A surface Ir atom (bonded to 9 Ir, and to N of the adsorbate; 0.1 Å above the adsorbate-free surface's top heavy atom) beside intact adsorbed pyridine on clean (111) surface of iridium (at a coverage of 0.98/nm²) was studied in r2SCAN on r2SCAN+rVV10 geometries, where its ground-state q$_{Bader}$(Ir) equals 0.14 e and its final-state Bader charge of Ir, including the core-hole charge equals -0.02 e.